Compound  Symmetry  Case  Theory  Remark  Result
reaction SiH2I2* → SiHI2* + H* on Si-terminated CoSi2(111) precovered with 4.0 (Cp) per nm²  -  slab cell with a surface area of 1.49 nm²  rev-vdW-DF2  this method missed its lab check on clean surfaces' barriers; the layer rearranges into a higher form than its reference, and a lower one may exist  Ea,rev (from separately adsorbed products) 0.61 eV
wurtzite-phase Al₀.₆₇Sc₀.₃₃N(0001) film with top and bottom TiN(001) electrodes shorted together  -  8-cation-plane alloy slab with ordered zigzag chains of the minor cation, TiN in the NaCl structure epitaxially strained to the slab, atomically abrupt contacts, no domain walls  LDA on r2SCAN+rVV10 geometries  the same calculation in HSE06 missed its lab check; the electrode is strained by up to 5.6%; a band edge is near the Fermi level in r2SCAN+rVV10, so carriers may spill into the film  n-type SBH (polarization away from the interface) 0.92 eV; EC − EF at the interface that the polarisation points towards -0.02 eV; hole barrier height for polarization directed away from the interface 1.55 eV; EF − EV at the interface that the polarisation points towards 2.49 eV
isolated Cl adatom on Mo(110)  -  -  r2SCAN+rVV10  -  shortest adatom–Mo bond length at the global-minimum site 2.50 Å; Δz from the clean surface's topmost atom, at the most stable binding site 1.93 Å; Bader charge at the lowest-energy site -0.64 e; absolute Hirshfeld spin moment of the adatom at its most stable site 0.00 μ_B
GeO₂/Ge(001) stack  -  IF2  HSE06 hybrid DFT  one small model of the interface; this method missed its lab check  VBO (VBM of Ge minus VBM of amorphous GeO₂) 3.17 eV; height of the amorphous GeO₂ conduction band edge above that of Ge 1.35 eV
gaseous Ti(iPr)Cl3  -  name: trichloro(isopropyl)titanium  ωB97M-V//ωB97X-D3(BJ)  -  cation relaxation energy (E_relaxed − E_neutral geometry) -0.72 eV; ΔE_relax (anion, neutral geometry → anion geometry) -0.50 eV
Cu₂La  P6/mmm, #191  r2SCAN-relaxed structure  r2SCAN + Boltzmann transport with a constant mean free path  not checked against measurements  three-axis-averaged transverse orbital Δρ/ρ(0) at Bℓ = 100 T nm (ℓ the mean free path) 0.90 %; three-axis-averaged transverse orbital Δρ/ρ(0) at Bℓ = 1000 T nm (ℓ the mean free path) 33 %; longitudinal orbital MR ratio [ρ(B) − ρ(0)]/ρ(0) at Bℓ = 100 T nm, three-axis mean 0.40 %; longitudinal orbital MR ratio [ρ(B) − ρ(0)]/ρ(0) at Bℓ = 1000 T nm, three-axis mean 10 %
single Al adatom on the Al-terminated (111) surface of C15-Al₂Lu  -  unreconstructed, termination with the lowest surface energy  r2SCAN meta-GGA  not checked against measurements; uses lower magnetic states in which it wasn't relaxed  Vineyard effective frequency 1.7 THz; absolute value of the imaginary phonon frequency of the saddle-point configuration 1.7 THz
*SiHOCH₃ → *SiOCH₃ + *H on NbSi₂(101̄2) (Si-terminated)  -  -  RPBE//rev-vdW-DF2  not checked against measurements; the surface itself rearranges  reaction energy with each species adsorbed separately -0.48 eV
otherwise H-covered 4H-SiC(11-20)  -  reaction SiH2Cl2(g) → SiHCl2* + H* (dissociative adsorption; SiHCl2 goes to the C atom and H to the Si atom) at two bonded surface atoms (bare Si and bare C), 1.07 nm² cell  transition-state theory on HSE06-D3(BJ)//r2SCAN+rVV10  r2SCAN+rVV10 missed its lab check on barriers  common logarithm of the barrier-crossing frequency per free site, in s⁻¹, from the gas at 1 Torr and 1100 °C 3.1; common logarithm of the barrier-crossing frequency per free site, in s⁻¹, from the gas at 1 Torr and 1350 °C 2.9; common logarithm of the barrier-crossing frequency per free site, in s⁻¹, from the gas at 1 Torr and 1600 °C 2.8; log k (base 10, s⁻¹) referenced to the adsorbed state, T = 1100 °C 11.7; log k (base 10, s⁻¹) referenced to the adsorbed state, T = 1350 °C 11.7; log k (base 10, s⁻¹) referenced to the adsorbed state, T = 1600 °C 11.7
polar orthorhombic HfO₂ (space group 29) with cation-site Be at 3.12% and compensating O vacancies on 1.56% of the O sublattice  -  zero pressure, single Hf₃₁BeO₆₃ SQS realization, uniform (no nucleation or domain walls) switching via Pbcm with through-plane O displacement past the cations  DFT (PBEsol)  not checked against measurements  energy barrier to polarisation reversal, ΔEb 167.0 meV per formula unit; total energy change on polarization reversal with the dopant configuration frozen 12.9 meV per formula unit; ½ΔP on switching, c-axis component 70.1 μC cm⁻²
HCl attack on an InCl₂(H₂O)-PH₂ cluster representing InP with In–P bond rupture in aqueous medium  -  3 additional explicit water molecules, 1 M preassociated etchant, incoming ligand binds to the metal first  ωB97M-V/SMD//B3LYP-D4  this method missed its lab check; includes the metal's uptake of water; the metal may hold too few waters  ΔEel(separated reactants → reactant complex) -48.0 kJ/mol; electronic energy of the In–Cl bond-forming first transition state with respect to the separated reactants -38.3 kJ/mol; ΔEel(INT1, bond intact, new non-aqua ligand on the metal) vs. separated reactants -70.9 kJ/mol; Eel(TS2, H transfer) − Eel(separated reactants) -16.4 kJ/mol; electronic energy of the second intermediate (bond intact, new non-water ligand on the metal) relative to separated reactants -85.4 kJ/mol; electronic energy of the indium–phosphorus bond cleavage transition state (TS3) referenced to the infinitely separated reactants -69.5 kJ/mol
Si₀.₅Ge₀.₅(100)-2×1 surface with one hydrogen atom bonded to each end of every dimer  -  reaction Si-H* + SiH2Cl2 → Si-Cl* + SiH3Cl, in-plane cell area 1.22 nm², pressure of the gas 10 Pa  transition-state theory on ωB97M-V//r2SCAN+rVV10  r2SCAN+rVV10 missed its lab check on sticking probabilities; one random arrangement of the alloy; with estimated vibrations  log10 of the site-normalized net reaction rate in s⁻¹ at 150 °C, with competing channels neglected -14.6; log10 of the site-normalized net reaction rate in s⁻¹ at 250 °C, with competing channels neglected -11.7; log10 of the site-normalized net reaction rate in s⁻¹ at 350 °C, with competing channels neglected -9.7; log10 of the site-normalized net reaction rate in s⁻¹ at 450 °C, with competing channels neglected -8.3
isolated F adatom on Cu(111)  -  -  r2SCAN+rVV10  not checked against measurements  energy of adsorption from the free atom (negative for stable adsorption) -3.974 eV
O vacancy near the interface of amorphous Al₂O₃ on bixbyite In₂O₃(001)  -  2.4 Å into the bixbyite In2O3 from interface 1, total charge 0, reaction: the O vacancy + H2 → 2 H on its cations  r2SCAN+rVV10  one path at one site in one model; the products have a lower arrangement; not checked against measurements  energy of the final state with respect to the neutral site plus free H₂ 0.45 eV
α-quartz silica  P3₂21, #154  substitutional gold impurity at the silicon site, total magnetic moment 0 μB for q = -1 and 1 μB for q = -2  r2SCAN meta-GGA  a lower electronic state was found; one vibration describes it poorly; such values missed their lab check  SHR in charge state -1, from the geometry of charge state -2 74; ħω_eff, charge state q = -1, along the -1/-2 configuration coordinate 19 meV; SHR in charge state -2, from the geometry of charge state -1 100; ħω_eff, charge state q = -2, along the -1/-2 configuration coordinate 18 meV; PL band width W(0 K) for hole capture by the -2 state 0.49 eV
SiO₂/Ge(001) stack  -  IF2  HISS  one small model of the interface; the same calculation in HSE06 missed its lab check  VBO (VBM of Ge minus VBM of amorphous SiO₂) 4.27 eV; height of the amorphous SiO₂ conduction band edge above that of Ge 3.34 eV